Computed values

compound  space group  case  functional  result  experiment
SnO2  P3221  (0001) surface, 10.6 Å film  optB88-vdW  EA 5.75 eV  SnO2 (P42/mnm): electron affinity = 4.8 eV
Ag$_3$Sb  Pmmn, #59  V$_\text{Sb}^{0}$ center, 32-atom cell  PBE  DOS near E$_F$ (about ±0.4 eV) 0.277 states/eV per atom  -
Hf$_2$ZrS$_6$  R$\bar{3}$, #148  freestanding sheet, 2 layers  HSE06@PBE  computed VBM–CBM gap 2.04 eV  -
Na3Bi  Fm-3m  (110) surface, 13.4 Å film  r2SCAN  γ$_{surf}$ 0.41 J/m^2  -